Calculated properties

| crystal | symmetry | system | method | result |
|---|---|---|---|---|
| Ag2CoGaSc4 | R-3m | - | PET-OMat-S (machine-learned potential) | lowest zone-center optical phonon frequency (negative if imaginary) 65.71 cm^-1 |
| Co4Pd3Ni3 | P3m1 | -2% uniaxial strain along [11-20] | PBEsol | magnetic moment per atom 0.98 μB per atom |